Calculated properties

Within a collision-limit estimate on ωB97M(2)//PBE0-D3(BJ), the gas-phase reaction BCl(OH)2 → B(OH)2 + Cl (remark: not checked against measurements) is found to have a common logarithm of an upper bound on the high-pressure-limit rate constant in s⁻¹ at 200 °C of -39.2, a common logarithm of an upper bound on the high-pressure-limit rate constant in s⁻¹ at 300 °C of -29.4 and a common logarithm of an upper bound on the high-pressure-limit rate constant in s⁻¹ at 400 °C of -22.5.

Within a collision-limit estimate on CCSD(T)//PBE0-D3(BJ), the gas-phase reaction Zn(allyl)2 → Zn(allyl) + allyl (remark: not checked against measurements; the program warned about an electronic state) is found to have a common logarithm of an upper bound on the high-pressure-limit rate constant in s⁻¹ at 200 °C of -8.2, a common logarithm of an upper bound on the high-pressure-limit rate constant in s⁻¹ at 300 °C of -3.4 and a common logarithm of an upper bound on the high-pressure-limit rate constant in s⁻¹ at 400 °C of 0.0.